When antiperovskite Sr3BiN(110)/cubic KCl(100) is calculated with r²SCAN+rVV10, the W_sep is 0.384 J/m2, the shortest nearest-neighbor distance across the interface is 2.86 angstrom and the interface dipole Δ is 0.349 eV.
When P-4m2 Ga2AsP(100) [zincblende (110)] on R3m BaTiO3(11-20) is calculated with r²SCAN+rVV10, the W_sep is 1.26 J/m2, the shortest nearest-neighbor distance across the interface is 1.96 angstrom and the interface dipole Δ is 1.97 eV.
When cubic AgBr(100)/cubic BaZrO3(100), coincidence cell 3 is calculated with r²SCAN+rVV10, the W_sep is 0.667 J/m2, the shortest nearest-neighbor distance across the interface is 2.17 angstrom and the interface dipole Δ is 2.24 eV.
We ran r²SCAN+rVV10 on rock-salt KF(100)/cubic RbCl(100) and found that its W_sep is 0.224 J/m2, its shortest nearest-neighbor distance across the interface is 2.96 angstrom and its interface dipole Δ is -0.151 eV.
When fcc Pt(111)/hexagonal Pm(0001), coincidence cell 2 is calculated with r²SCAN+rVV10, the W_sep is 4.66 J/m2, the shortest nearest-neighbor distance across the interface is 2.66 angstrom and the V_CPD is 2.48 eV.
When C2/m TaTe2(20-1) on Pm-3m ScF3(110) is calculated with r²SCAN+rVV10 (remark: this method failed a lab check: work of separation), the W_sep is 0.139 J/m2.
When tetragonal V8N(100)/orthorhombic Ba2PdF6(100) is calculated with r²SCAN+rVV10 (remark: this method failed a lab check: work of separation), the W_sep is 1.67 J/m2.
We ran r²SCAN+rVV10 on Heusler Co2MnGe(110)/tetragonal CuAlSe2(110) (remark: this method failed a lab check: work of separation) and found that its W_sep is 1.58 J/m2.
We ran r²SCAN+rVV10 on tetragonal Ba4As2O(001)/orthorhombic Sb2S3(100) and found that its W_sep is 0.818 J/m2, its shortest nearest-neighbor distance across the interface is 2.57 angstrom and its interface dipole Δ is -1.23 eV.
We ran r²SCAN+rVV10 on α-Pa(101)/cubic CrN(100) (remark: this method failed a lab check: work of separation) and found that its W_sep is 3.35 J/m2.
When CsCl-type LiTl(110)/rhombohedral Ga2O3(0001), coincidence cell 3 is calculated with r²SCAN+rVV10 (remark: this method failed a lab check: work of separation), the W_sep is 1.91 J/m2.
When R-3m As(0001) on P4/mbm V3B2(201) is calculated with r²SCAN+rVV10, the W_sep is 2.19 J/m2, the shortest nearest-neighbor distance across the interface is 2.03 angstrom and the V_CPD is 0.129 eV.
When cubic SrS(100)/tetragonal Si3Ge(210) [diamond structure (310)] is calculated with r²SCAN+rVV10, the W_sep is 0.633 J/m2, the shortest nearest-neighbor distance across the interface is 2.29 angstrom and the interface dipole Δ is -1.86 eV.
We ran r²SCAN+rVV10 on trigonal MgO2H2(0001)/tetragonal BaTiO3(110) and found that its W_sep is 0.516 J/m2, its shortest nearest-neighbor distance across the interface is 1.63 angstrom and its interface dipole Δ is -1.44 eV.
We ran r²SCAN+rVV10 on orthorhombic Pb3O4(110)/rhombohedral Ba2NF(0001) and found that its W_sep is 0.483 J/m2, its shortest nearest-neighbor distance across the interface is 2.64 angstrom and its interface dipole Δ is 1.05 eV.
We ran r²SCAN+rVV10 on monoclinic SrGeO3(10-1)/monoclinic Zn3Mo2O9(10-2), coincidence cell 2 and found that its W_sep is 0.725 J/m2, its shortest nearest-neighbor distance across the interface is 1.89 angstrom and its interface dipole Δ is -0.192 eV.
When hexagonal MnBi(10-10)/fcc Au(110) is calculated with r²SCAN+rVV10, the W_sep is 1.70 J/m2, the shortest nearest-neighbor distance across the interface is 2.69 angstrom and the V_CPD is -0.617 eV.
When fcc Al(100)/rock-salt KH(100) is calculated with r²SCAN+rVV10 (remark: this method failed a lab check: work of separation), the W_sep is 0.297 J/m2.
We ran r²SCAN+rVV10 on cubic Lu2O3(100)/cubic MgTe2(100) and found that its W_sep is 1.20 J/m2, its shortest nearest-neighbor distance across the interface is 1.86 angstrom and its interface dipole Δ is 0.190 eV.
We ran r²SCAN+rVV10 on hexagonal C(0001)/tetragonal BaTiO3(100) (remark: this method failed a lab check: work of separation) and found that its W_sep is 0.433 J/m2.
When cubic NaCl(100)/monoclinic Ta2O5(110) is calculated with r²SCAN+rVV10, the W_sep is 0.582 J/m2, the shortest nearest-neighbor distance across the interface is 2.33 angstrom and the interface dipole Δ is -0.829 eV.
We ran r²SCAN+rVV10 on hexagonal AuSn(0001)/hexagonal Nb5N6(0001) and found that its W_sep is 1.85 J/m2, its shortest nearest-neighbor distance across the interface is 2.80 angstrom and its V_CPD is 0.877 eV.
When I4/mmm WSi2(101) on R-3m Sr3P2O8(01-15), fit 2 is calculated with r²SCAN+rVV10 (remark: this method failed a lab check: work of separation), the W_sep is 0.710 J/m2.
When rhombohedral MgTiO3(10-14)/zinc-blende ZnTe(110) is calculated with r²SCAN+rVV10, the W_sep is 0.481 J/m2, the shortest nearest-neighbor distance across the interface is 1.99 angstrom and the interface dipole Δ is -0.627 eV.
When cubic KBr(100)/PbFCl-type LaSF(001) is calculated with r²SCAN+rVV10, the W_sep is 0.253 J/m2, the shortest nearest-neighbor distance across the interface is 3.20 angstrom and the interface dipole Δ is -0.842 eV.
We ran r²SCAN+rVV10 on α-AlAsO4(0001)/trigonal Er2O2Se(0001) and found that its W_sep is 1.27 J/m2, its shortest nearest-neighbor distance across the interface is 1.73 angstrom and its interface dipole Δ is 0.540 eV.
When monoclinic As2Te3(100)/cubic ZnS(110), coincidence cell 2 is calculated with r²SCAN+rVV10, the W_sep is 0.239 J/m2, the shortest nearest-neighbor distance across the interface is 2.84 angstrom and the interface dipole Δ is -0.573 eV.
When bilayer NbTe2 is calculated with r²SCAN+rVV10 (remark: this method failed a lab check: work of separation), the work of separation W_sep is 0.473 J/m2.
When Al3Sc(111) on top of MgF2(110) (rutile structure) is calculated with r²SCAN+rVV10 (remark: this method failed a lab check: a work of adhesion's change between two substrates), the W_sep is 0.520 J/m2, the work of adhesion (limited to the metal's work of cohesion) is 0.518 J/m2 and the Young contact angle θY is 131 degrees.
We ran r²SCAN+rVV10 on cubic Ir3Ge7(100)/cubic TaN(100) and found that its W_sep is 2.21 J/m2, its shortest nearest-neighbor distance across the interface is 2.36 angstrom and its V_CPD is 1.86 eV.
When antifluorite Rh2P(100)/cubic RbCaF3(100), coincidence cell 2 is calculated with r²SCAN+rVV10 (remark: this method failed a lab check: work of separation), the W_sep is 0.843 J/m2.
When P42/mnm TiO2(100) on R-3c Al2O3(01-12) is calculated with r²SCAN+rVV10, the W_sep is 1.47 J/m2, the shortest nearest-neighbor distance across the interface is 1.78 angstrom and the interface dipole Δ is 0.439 eV.